Calculated properties

r2SCAN gives Ir1 La1 Ni1(112) (No. 74) (ISPIN = 1) (remark: perhaps lowered by a distortion) a surface energy of 1.4 J/m2.